Calculated properties

HISS + one-dimensional multiphonon theory with HSE06 coupling gives the Ir interstitial in alpha-Al2O3 (R-3c, No. 167) (net spin 1 μB at charge 0 and 0 μB at charge -1, in a metastable form at charge 0) (remark: one charge is never the lowest (negative U); such values missed their lab check badly, and real capture can be far faster) a direct NMP electron capture cross section, 300 K, charge state 0 of 9.3e-22 cm². transition-state theory on rev-vdW-DF2//r²SCAN+rVV10 gives the reaction SiH3Cl(g) → SiH2Cl* + H* (dissociative adsorption) at two neighbouring atoms of a step's edge (bare Si and bare Si) on otherwise hydrogen-terminated Si(001) 2x1 surface with non-rebonded SB-type steps (4.73 nm² cell) (remark: r2SCAN+rVV10 missed its lab check on barriers; a spin crossing wasn't calculated; its electronic state is in doubt) a base-10 logarithm of the per-site rate (s⁻¹, per free site) of barrier crossing from the gas at 1 Torr and 400 °C of 4.5, a base-10 logarithm of the per-site rate (s⁻¹, per free site) of barrier crossing from the gas at 1 Torr and 600 °C of 4.2, a base-10 logarithm of the per-site rate (s⁻¹, per free site) of barrier crossing from the gas at 1 Torr and 800 °C of 4.0 and a base-10 logarithm of the per-site rate (s⁻¹, per free site) of barrier crossing from the gas at 1 Torr and 1000 °C of 3.9. r²SCAN + T-matrix and Boltzmann transport gives zinc vacancies in wurtzite ZnO (charge -2, no free-carrier scattering, 1e20 defects/cm³) (remark: this method missed its lab check on dopants that give free carriers; the defect's scattering is probably a little low; a lower structure may have been missed; this charge state may not be the stable one; rough, as an atom is too loosely held to be harmonic) a mean phonon relaxation rate due to defect scattering at 1.5 THz of 110 ns⁻¹, a mean phonon relaxation rate due to defect scattering at 2 THz of 46 ns⁻¹, a mean phonon relaxation rate due to defect scattering at 3 THz of 88 ns⁻¹ and a mean phonon relaxation rate due to defect scattering at 4 THz of 87 ns⁻¹. optB86b-vdW predicts that a 5-layer stack of MoS2 in AbA BcB CbC BaB AbA stacking (sites lettered from the bottom, anions in capitals) (remark: not checked against measurements) has a VBM relative to the vacuum level above of -5.548 eV and an E_CBM − E_vac (top side) of -4.582 eV. DFT-LDA predicts that rock salt Ga0.75Sc0.25N with In on 2.08% of the cation sites (stress-free, one quasi-random Ga35Sc12InN48 cell) (remark: not checked against measurements) has an a lattice parameter of 4.264 angstrom. r²SCAN gives an O vacancy near the interface of amorphous HfO2 on amorphous InGaZn4O7 (6.7 Å into the amorphous InGaZn4O7 from interface 1, at a site bonded to 2 Ga + 1 Zn) (remark: one site in one model; shallow levels aren't counted; a lower structure may be missing) a thermodynamically stable charge state for all Fermi levels in the gap of amorphous InGaZn4O7 of 2 e. transition-state theory on rev-vdW-DF2//r²SCAN+rVV10 gives the etch step (*O)2SiF2 + H2(g) → (*O)SiHF2 + *OH (H2 breaking the Si-O back bond) on OH-terminated α-quartz SiO2(0001) (geminal silanols, 9.7 OH/nm²) (1.44 nm² cell) (remark: r2SCAN+rVV10 missed its lab check on barriers; a higher saddle may lie on the way; a lower path may exist) a log10 reaction rate (s⁻¹ per free site, from gas, 1 Torr, 25 °C) of -36.7, a log10 reaction rate (s⁻¹ per free site, from gas, 1 Torr, 250 °C) of -19.3 and a log10 reaction rate (s⁻¹ per free site, from gas, 1 Torr, 600 °C) of -10.0. r²SCAN+rVV10 predicts that the band of the symmetric N-H stretch of NH2 bonded to Si (2 modes per cell) at the reacting site after the step N-H* + Hf(NMe2)4 → N-Hf(NMe2)3* + HNMe2 on β-Si3N4(0001) with NH2 and NH coverages of 6.0 and 6.0 nm⁻² (1.5 nm² cell) (remark: the product may have lower forms) has a mean length of the bonds involved in the stretch of 1.012 angstrom and a longitudinal interatomic force constant (Cartesian IFC) of the bond of 41.6 eV/Å². transition-state theory on optB88-vdW//r²SCAN+rVV10 (no better than guessing on published processes) gives the initial uptake of tetrakis(dimethylamido)hafnium after the inhibitor butanal (100 Pa; a layer with a one-molecule gap in each cell wherever it stays) on bare W(110) versus AlN(0001), with NH2 on three in four of the top Al atoms and NH3 on the rest (precursor at 10 Pa) (remark: r2SCAN+rVV10 missed its lab check on sticking probabilities; first steps on ideal surfaces, not a film's selectivity; the limits are for a further step that takes 1 s or no time; this approach missed its lab check on selectivity; uptake on AlN is rough; uptake on W(110) may be too high) a lower bound on log10(r_uptake on W(110) / r_uptake on AlN) at 150 °C of 2.1, a lower bound on log10(r_uptake on W(110) / r_uptake on AlN) at 250 °C of 1.2, a lower bound on log10(r_uptake on W(110) / r_uptake on AlN) at 350 °C of 0.7, an upper bound for the uptake rate on W(110) relative to that on AlN, as log10, at 150 °C of 4.4, an upper bound for the uptake rate on W(110) relative to that on AlN, as log10, at 250 °C of 3.1 and an upper bound for the uptake rate on W(110) relative to that on AlN, as log10, at 350 °C of 2.1. DFT-LDA predicts that Pca2_1 Hf0.5Zr0.5O2:(Y,Ge) with 6.25% Y and 3.12% Ge on the cation sublattice and 1.56% charge-compensating V_O on the O sublattice (stress-free, one quasi-random Zr15Hf14Y2GeO63 cell) (remark: not checked against measurements) has a mean optical dielectric constant of 5.23. r²SCAN + T-matrix and Boltzmann transport predicts that Ta at the Ge position in zinc-blende GeSi (ordered model, charge -1, 2 unpaired electrons, no free-carrier scattering, 1e20 defects/cm³) (remark: this method missed its lab check on dopants that give free carriers; leaves out scattering by the defect's spin or reorientation; the real, disordered material conducts heat much less well) has an average phonon-defect relaxation rate 1/τ at 0.5 THz, force-constant change only of 0.031 ns⁻¹, an average phonon-defect relaxation rate 1/τ at 1 THz, force-constant change only of 0.52 ns⁻¹, an average phonon-defect relaxation rate 1/τ at 1.5 THz, force-constant change only of 3.1 ns⁻¹, an average phonon-defect relaxation rate 1/τ at 2 THz, force-constant change only of 15 ns⁻¹, an average phonon-defect relaxation rate 1/τ at 3 THz, force-constant change only of 110 ns⁻¹ and an average phonon-defect relaxation rate 1/τ at 4 THz, force-constant change only of 57 ns⁻¹. PBE0-D3(BJ)/SMD//B3LYP-D4 gives the aqueous reaction H2O2 + H16OSi10 (SMILES O[Si]12[SiH2][SiH]3[SiH2][SiH]([SiH2][SiH]([SiH2]3)[SiH2]1)[SiH2]2) → H2O + H16O2Si10 (SMILES O[Si]12O[SiH2][SiH]3[SiH2][SiH]([SiH2][SiH]([SiH2]3)[SiH2]1)[SiH2]2) (undissociated molecules at 1 mol/L in pure water, no explicit solvent) (remark: checked against only a few measurements) a free energy of reaction ΔG_r (T = 25 °C) of -472.6 kJ mol⁻¹. HSE gives a vacancy of O next to a vacancy of Zn in InGaZnO4 (P2/m) (Ga and Zn ordered in rows, charge +1, spin 1/2, on the O site with 2 Ga and 2 Zn at a mean 1.99 Å, about C1 symmetry, nucleus: O with 2 Ga at 1.84 Å and 1 Zn at 2.20 Å, 3.01 Å from the atom with the most spin) an isotropic hyperfine interaction with the oxygen-17 nucleus of -8.33 MHz, a ¹⁷O dipolar hyperfine coupling T (A∥ = a_iso + 2T) of -7.82 MHz, a ¹⁷O quadrupole coupling constant of -4.68 MHz, a nuclear quadrupole coupling asymmetry η of 0.51, a spin density integrated over the atom's Voronoi cell of 0.043 electrons and a s-orbital spin population in the atom's PAW sphere of 0.001 electrons. r²SCAN gives a Ga atom (neighbours O at 1.81, 1.85, 1.93, 1.95 and 2.09 Å; nearest metal In at 3.02 Å) in amorphous oxide with a metal composition of In:Ga:Zn = 5:1:6 (defect-free, quenched sample 4) (remark: not checked against measurements; a learned potential made the glass) an initial-state Ga 1s binding energy relative to the average for gallium in the defect-free film of -0.20 eV. GGA-PBEsol predicts that polar orthorhombic (Pca21) Hf0.5Zr0.5O2 with Gd on 6.25% of the cation sites and compensating vacancies on 1.56% of the O sites ((111) film at +1% biaxial strain, one quasi-random Hf15Zr15Gd2O63 cell, lowest unconstrained path found for polarization reversal in 32 formula units) (remark: not checked against measurements) has an activation barrier for ferroelectric switching of 29.4 meV per formula unit. scalar-relativistic Hartree-Fock gives a single gas-phase pair of neutral Fe and Sr atoms (lowest electronic state found, relative to the separate atoms) (remark: not checked against measurements) an interaction energy at a separation of 0.6 Å of 912.6 eV, an interaction energy at a separation of 0.7 Å of 536.0 eV, an interaction energy at a separation of 0.8 Å of 309.3 eV, an interaction energy at a separation of 0.9 Å of 182.9 eV, an interaction energy at a separation of 1 Å of 113.4 eV and an interaction energy at a separation of 1.1 Å of 73.52 eV.